r2SCAN+rVV10 run on cesium copper protactinium telluride CsCuPaTe3 (space group Cmcm) finished: quadrupole coupling size (Cu) = 2.36 MHz, highest NQR line (Cu) = 1.22 MHz